PBEsol run on vanadyl phosphate in C2/m, #12 finished: hole mass (harmonic mean over directions) = 2.224 m_e
PBEsol run on Ti3GeO8 in Pm finished: theoretical band gap = 2.83 eV
PBE run on GaAlNAs in Pmm2, #25, -3% strain along [001], no Poisson relaxation finished: density of states within about 0.2 eV of the Fermi level = 0.129 states/eV per atom
WC run on ReMoSe4, sheet finished: density of states within about 0.2 eV of the Fermi level = 0.423 states/eV per atom
rev-vdW-DF2 run on lithium iodide in I4/mmm, #139 finished: density = 3.503 g/cm³, mean distance to the nearest neighbour = 2.826 Å, lattice constant a = 4.097 Å, lattice constant c = 15.12 Å, mean distance from the I site to its 5 nearest neighbours = 2.915 Å; vs measured: LiI (Fm-3m): density 4.061 g/cm³ (single crystal, 298 K)
PET-MAD-S 1.6+D3(BJ) (machine-learned potential) run on indium monotelluride in P6_3/mmc, #194, keeping the InSe lattice (remark: without LO-TO splitting) finished: top optical phonon = 246 cm-1
PBEsol run on BiAlN2 in R-3m, #166, under 12 GPa finished: volume = 11.6 Å³/atom
PBEsol run on D019 trititanium aluminide, -2.25% equibiaxial strain in (0001) (remark: without LO-TO splitting) finished: top optical phonon = 350 cm-1